DFT results

crystal  system  functional  remark  result
an isolated pair of neutral Zr and Ag atoms  lowest electronic state found, head-on collision, by centre-of-mass energy  scalar-relativistic ωB97M-V  not checked against measurements  distance of closest approach (at 1 eV) 2.090 Å; distance of closest approach (at 3 eV) 1.940 Å; distance of closest approach (at 10 eV) 1.691 Å; distance of closest approach (at 30 eV) 1.434 Å; distance of closest approach (at 100 eV) 1.154 Å; distance of closest approach (at 300 eV) 0.919 Å
isolated system of one neutral chromium atom and one neutral rhodium atom  lowest-energy state found, zero impact parameter, as a function of c.m. collision energy  scalar-relativistic ωB97M-V  not checked against measurements  distance of closest approach (at 1000 eV) 0.597 Å; distance of closest approach (at 3000 eV) 0.4157 Å
isolated system of one neutral scandium atom and one neutral bromine atom  lowest-energy state found, zero impact parameter, as a function of c.m. collision energy  scalar-relativistic MP2  not checked against measurements  distance of closest approach (at 3000 eV) 0.3767 Å
isolated system of two neutral fluorine atoms  lowest-energy state found, zero impact parameter, as a function of c.m. collision energy  scalar-relativistic ωB97M-V  not checked against measurements  distance of closest approach (at 1000 eV) 0.2804 Å; distance of closest approach (at 3000 eV) 0.1562 Å
isolated system of one neutral sulfur atom and one neutral yttrium atom  lowest-energy state found, zero impact parameter, as a function of c.m. collision energy  scalar-relativistic MP2  not checked against measurements  distance of closest approach (at 1000 eV) 0.531 Å; distance of closest approach (at 3000 eV) 0.3573 Å
isolated system of one neutral lithium atom and one neutral technetium atom  lowest-energy state found, zero impact parameter, as a function of c.m. collision energy  scalar-relativistic CCSD(T)  not checked against measurements  distance of closest approach (at 1 eV) 1.766 Å; distance of closest approach (at 3 eV) 1.523 Å; distance of closest approach (at 10 eV) 1.198 Å; distance of closest approach (at 30 eV) 0.959 Å; distance of closest approach (at 100 eV) 0.706 Å; distance of closest approach (at 300 eV) 0.4994 Å
an isolated pair of neutral B and W atoms  lowest electronic state found, head-on collision, by centre-of-mass energy  scalar-relativistic LDA  not checked against measurements; lacks spin-orbit coupling, which matters here  distance of closest approach (at 1 eV) 1.392 Å; distance of closest approach (at 3 eV) 1.338 Å; distance of closest approach (at 10 eV) 1.216 Å; distance of closest approach (at 30 eV) 1.036 Å; distance of closest approach (at 100 eV) 0.814 Å; distance of closest approach (at 300 eV) 0.611 Å
an isolated pair of neutral B and Rb atoms  lowest electronic state found, head-on collision, by centre-of-mass energy  scalar-relativistic MP2  not checked against measurements  distance of closest approach (at 1000 eV) 0.3689 Å; distance of closest approach (at 3000 eV) 0.221 Å
an isolated pair of neutral Ar and Ca atoms  lowest electronic state found, head-on collision, by centre-of-mass energy  scalar-relativistic LDA  not checked against measurements  distance of closest approach (at 1000 eV) 0.4659 Å; distance of closest approach (at 3000 eV) 0.3025 Å
isolated system of one neutral rhodium atom and one neutral tellurium atom  lowest-energy state found, zero impact parameter, as a function of c.m. collision energy  scalar-relativistic Hartree-Fock  not checked against measurements  distance of closest approach (at 1000 eV) 0.717 Å; distance of closest approach (at 3000 eV) 0.517 Å
isolated system of two neutral rhenium atoms  lowest-energy state found, zero impact parameter, as a function of c.m. collision energy  scalar-relativistic Hartree-Fock  not checked against measurements; lacks spin-orbit coupling, which matters here  distance of closest approach (at 10 eV) 1.730 Å; distance of closest approach (at 30 eV) 1.461 Å; distance of closest approach (at 100 eV) 1.209 Å
isolated system of one neutral nitrogen atom and one neutral hafnium atom  lowest-energy state found, zero impact parameter, as a function of c.m. collision energy  scalar-relativistic MP2  not checked against measurements; lacks spin-orbit coupling, which matters here; less sure, as one determinant describes the pair poorly  distance of closest approach (at 100 eV) 0.845 Å
isolated system of one neutral bromine atom and one neutral ruthenium atom  lowest-energy state found, zero impact parameter, as a function of c.m. collision energy  scalar-relativistic Hartree-Fock  not checked against measurements  distance of closest approach (at 1 eV) 1.942 Å; distance of closest approach (at 3 eV) 1.838 Å; distance of closest approach (at 10 eV) 1.643 Å; distance of closest approach (at 30 eV) 1.411 Å; distance of closest approach (at 100 eV) 1.135 Å; distance of closest approach (at 300 eV) 0.894 Å
an isolated pair of neutral Ti and Ru atoms  lowest electronic state found, head-on collision, by centre-of-mass energy  scalar-relativistic MP2  not checked against measurements  distance of closest approach (at 100 eV) 0.990 Å; distance of closest approach (at 300 eV) 0.795 Å; distance of closest approach (at 1000 eV) 0.587 Å; distance of closest approach (at 3000 eV) 0.4044 Å
isolated system of one neutral oxygen atom and one neutral iron atom  lowest-energy state found, zero impact parameter, as a function of c.m. collision energy  scalar-relativistic Hartree-Fock  not checked against measurements  distance of closest approach (at 3 eV) 1.347 Å; distance of closest approach (at 10 eV) 1.171 Å; distance of closest approach (at 30 eV) 0.968 Å; distance of closest approach (at 100 eV) 0.727 Å; distance of closest approach (at 300 eV) 0.550 Å; distance of closest approach (at 1000 eV) 0.3761 Å
isolated system of one neutral sodium atom and one neutral mercury atom  lowest-energy state found, zero impact parameter, as a function of c.m. collision energy  scalar-relativistic PBE0  not checked against measurements  distance of closest approach (at 1 eV) 2.268 Å; distance of closest approach (at 3 eV) 1.966 Å; distance of closest approach (at 10 eV) 1.620 Å; distance of closest approach (at 30 eV) 1.326 Å; distance of closest approach (at 100 eV) 1.032 Å; distance of closest approach (at 300 eV) 0.779 Å